crystal & space group & system & theory & density of states within about 0.4 eV of the Fermi energy [states/eV per atom] \\
\hline
Rh8Pt3 & C2/m & neutral Rh vacancy (site 2 of 4), 33-atom cell & hybrid DFT (HSE06) & 0.982 \\